DFT results

Ag2MoO4 (Fddd), (113) surface
functional: r²SCAN
surface energy: 0.39 J/m2

InPt<sub>2</sub>K<sub>2</sub> (Immm)
functional: r2SCAN+rVV10
shear modulus: 21 GPa
Young's modulus: 55 GPa

scheelite strontium tungstate
functional: HSE
theoretical band gap: 6.05 eV

RaGe (P212121)
functional: r²SCAN
formation energy: -0.51 eV/atom

NiTaB<sub>2</sub> (Cmcm), (150) surface plane
functional: r²SCAN
surface energy: 2.77 J/m2

lead sesquioxide (Pb<sub>2</sub>O<sub>3</sub>) (P2<sub>1</sub>/c)
functional: HSE
theoretical least direct gap: 2.17 eV

LuHf<sub>2</sub>Pt<sub>3</sub>SnGeBi (C222<sub>1</sub>), (100) surface plane
functional: r²SCAN
surface energy: 1.51 J/m2

MgBaTe<sub>2</sub> (R-3m)
functional: DD-r2SCANH with spin-orbit coupling
theoretical band gap: 2.29 eV

Ba8Sb5I (I-4)
functional: r2SCAN+rVV10
volume: 41.1 Å³/atom

Pd<sub>3</sub>Ta<sub>2</sub>Te<sub>5</sub> (Pnma)
functional: r2SCAN+rVV10
bulk modulus: 39 GPa

LaK<sub>2</sub>Sb<sub>4</sub>O<sub>12</sub>Cl (R-3)
functional: r2SCAN+rVV10
net magnetic moment: 0.00 μB/atom

Zn<sub>4</sub>Sb<sub>2</sub>Te<sub>3</sub> (P-4m2)
functional: r2SCAN+rVV10
shear modulus: 22 GPa
Young's modulus: 56 GPa

Al<sub>5</sub>Ga<sub>3</sub>Sb<sub>8</sub> (P-4), H interstitial
functional: r2SCAN+rVV10, against HSE06's band edges
defect's donor level, below the conduction-band bottom: 1.00 eV
defect's acceptor level, above the valence-band top: 0.43 eV
defect's deepest level, from the nearer band edge: 0.43 eV
formation energy of interstitial H⁺ at the valence-band top: 1.48 eV

Co3Ni2Pt4 (C2/m)
functional: r²SCAN
theoretical band gap: 0.00 eV

CuPdEr<sub>3</sub> (R3)
functional: r²SCAN
volume: 23.1 Å³/atom

sodium orthovanadate (Na<sub>3</sub>VO<sub>4</sub>) (Pnma)
functional: r²SCAN
net magnetic moment: 0.00 μB/atom